{"formula": "CdS", "sg": "P63mc", "case": "S vacancy, site 2b at 1/3 2/3 0.29, in the growth that favours it most", "xc": "r2SCAN+rVV10 with HSE06 band edges", "formation energy (charge +2, Fermi level at VBM) [eV]": -0.93}
{"formula": "Ag2CdSnSe2S2", "sg": "Fmm2", "case": "H_i center", "xc": "r2SCAN+rVV10 with HSE06 band edges", "(1+/0) charge transition level above the VBM [eV]": 0.89, "(1+/0) charge transition level below the CBM [eV]": 0.02}